According to MACE-MPA-0 (machine-learned potential), W7Ni [I4/mmm] (remark: without LO-TO splitting) has a highest-frequency Γ mode without LO–TO splitting of 174 cm^-1.